Simulation summary

## KGa [Pnma], r²SCAN geometry, b < c < a setting
DFT (r2SCAN) results
ballistic conductance per unit area across the (111) plane: 0.211 ×10¹⁵ S/m²

## LaRhSi [P2_13], geometry optimized at the r²SCAN level
LAK results
ballistic conductance per unit area across the (001) plane: 0.196 ×10¹⁵ S/m²
ballistic conductance per unit area across the (110) plane: 0.197 ×10¹⁵ S/m²
ballistic conductance per unit area across the (111) plane: 0.202 ×10¹⁵ S/m²

## YCo2Si2 [I4/mmm]
DFT (r2SCAN) results
remark: not checked against measurements
ballistic conductance per unit area across the (001) plane: 0.593 ×10¹⁵ S/m²
ballistic conductance per unit area across the (100) plane: 0.437 ×10¹⁵ S/m²
ballistic conductance per unit area across the (110) plane: 0.426 ×10¹⁵ S/m²
ballistic conductance per unit area across the (101) plane: 0.470 ×10¹⁵ S/m²
ballistic conductance per unit area across the (111) plane: 0.451 ×10¹⁵ S/m²
orientation-averaged ballistic conductance per unit area: 0.502 ×10¹⁵ S/m²

## Y2Rh3Ge [R-3m]
TASK results
remark: not checked against measurements
ballistic conductance per unit area across the (0001) plane: 0.729 ×10¹⁵ S/m²
ballistic conductance per unit area across the (10-10) plane: 0.443 ×10¹⁵ S/m²
ballistic conductance per unit area across the (11-20) plane: 0.430 ×10¹⁵ S/m²
ballistic conductance per unit area across the (10-11) plane: 0.495 ×10¹⁵ S/m²
orientation-averaged ballistic conductance per unit area: 0.548 ×10¹⁵ S/m²